{"formula": "α-germanium telluride(11-20) slab", "sg": "R3m", "case": "d_slab = 12.5 Å", "xc": "PBEsol", "electron affinity [eV]": 4.14, "experiment": "GeTe (R3m): electron affinity 4.2 eV (2e+20 carriers per cm³, from Al-Al2O3-GeTe junction, tunnelling)"}
{"formula": "lithium hafnate(100) slab", "sg": "C2/m", "case": "d_slab = 4.7 Å", "xc": "HSE06@PBE", "electron affinity [eV]": 1.11}
{"formula": "SnGe2", "sg": "P-3m1", "case": "(10-11) surface, 3.5 Å film, hydrogen-capped", "xc": "r²SCAN", "electron affinity [eV]": 4.47}
{"formula": "Hg3SSeTe(11-20) slab", "sg": "P3m1", "case": "d_slab = 4.5 Å", "xc": "HSE06", "electron affinity [eV]": 3.92}
{"formula": "tin monosulfide(010) slab", "sg": "Pnma", "case": "d_slab = 8.0 Å", "xc": "LDA", "electron affinity [eV]": 4.30, "experiment": "SnS (Pnma): electron affinity 3.65 eV (single crystal, 300 K, XPS and IPES)"}
{"formula": "wurtzite tin carbide(11-20) slab", "sg": "P63mc", "case": "hydrogen-terminated film, 7.1 Å thick", "xc": "HSE06@PBE", "electron affinity [eV]": 1.78}
{"formula": "SiSn", "sg": "Pmm2", "case": "(100) surface, 14.9 Å film, hydrogen-capped", "xc": "LDA", "electron affinity [eV]": 3.82}
{"formula": "CdHgTe2(11-20) slab", "sg": "P3m1", "case": "d_slab = 4.6 Å", "xc": "HSE06", "electron affinity [eV]": 3.26}
{"formula": "PbSnOF2(100) slab", "sg": "Pmmn", "case": "d_slab = 8.0 Å", "xc": "PBEsol", "electron affinity [eV]": 3.30}
{"formula": "PbCdSeTe", "sg": "R3m", "case": "(11-20) surface, 4.3 Å film", "xc": "PBEsol", "electron affinity [eV]": 3.62}
{"formula": "beta-HgS", "sg": "F-43m", "case": "(110) surface, 16.6 Å film", "xc": "LDA", "electron affinity [eV]": 5.56}
{"formula": "WSSe", "sg": "P3m1", "case": "atomically thin sheet, 2-layer slab", "xc": "PBE", "remark": "doubtful", "electron affinity [eV]": 4.68}